First-principles data

Ru2ZrSc [Fm-3m, no. 225], (110) surface, 4.5 Å thin film by DFT (PBEsol) => density of states within about 0.2 eV of the Fermi energy 1.143 states/eV per atom
RhBa2 [P-3m1, no. 164] by PET-OMAD-S (machine-learned potential) => average volume per atom 41.6 Å^3/atom
SrZn [Pnma], (001) surface, 6.2 Å film by r2SCAN-L (remark: doubtful: it includes the strain energy of another functional's geometry) => surface energy γ 0.52 J/m^2
Sr2TeSeV4O16 [C2/m, no. 12] by SCAN+rVV10 => conduction-band effective mass 1.15 m0